DFT results

Calculations on Ge1 Hf2 O8 Zr1 (P2/m, No. 10) (under biaxial strain of -1.5% in the (001) plane, other dimensions fixed) with r2SCAN yield an electron band mass of 0.57 m₀.